Calculated properties

According to r2SCAN meta-GGA, Li₄B₂O₅ (C2/c, no. 15) has a magnetic moment of 0.00 μB/atom.